Simulation summary

polar orthorhombic hafnia in #29, (C_{O}–La_{Hf}) defect complex, charge 0, spin 1/2, on the O site with 4 Hf at a mean 2.18 Å, about C1 symmetry, nucleus: Hf with 6 O at 1.99 to 2.30 Å and 1 C at 2.17 Å, 2.17 Å from the atom with the most spin
functional: r2SCAN on HSE06 geometries
remark: the electron may be partly the host's own; the isotropic part lacks core polarization
A_iso(¹⁷⁷Hf): 2.43 MHz
¹⁷⁷Hf dipolar HFC A_dip (A∥ = A_iso + 2A_dip): 2.37 MHz

HZO in #7, (C_{O}–Y_{Zr}) defect complex, polar orthorhombic phase, Hf and Zr in alternate (001) planes, charge 0, spin 1/2, on the O site with 2 Hf and 1 Zr at a mean 2.11 Å, about C1 symmetry, nucleus: Hf with 6 O at 2.09 to 2.38 Å and 1 C at 2.21 Å, 2.21 Å from the atom with the most spin
functional: HSE06 hybrid DFT
remark: this charge is never the stable one; the isotropic part lacks core polarization
A_iso(¹⁷⁷Hf): 76.5 MHz
¹⁷⁷Hf dipolar HFC A_dip (A∥ = A_iso + 2A_dip): 10.2 MHz